## amorphous-phase ZrO2, reaction Zr-O + H2 → Zr-H + H-O of one molecule with one Zr-O bond, product side, one reacting bond of 2.07 Å picked for a low-energy TS, attacked Zr centre bearing 6 O, departing O bearing 3 Zr at 126° and 129° to the reacting bond
r²SCAN+rVV10 results
remark: a learned potential made the glass; other bonds change too; the attacked bond doesn't fully break
Bader charge of the attacked Zr: 2.64 e
Bader charge of the leaving O: -1.34 e
Bader charge of the molecule's attacking H: -0.56 e
Bader charge of the transferred H: 0.66 e

## amorphous-phase Zr2Al2O7, reaction Zr-O + H2O → Zr-OH + H-O of one molecule with one Zr-O bond, in the pre-reaction complex at one representative 2.06 Å Zr–O bond, attacked Zr coordinated by 8 O, leaving O by 3 Zr at 111° and 121° to that bond
r²SCAN+rVV10 results
remark: a learned potential made the glass; other bonds change too
Bader charge of the attacked Zr: 2.64 e
Bader charge of the leaving O: -1.35 e
Bader charge of the molecule's O: -1.43 e
Bader charge of the transferred H: 0.64 e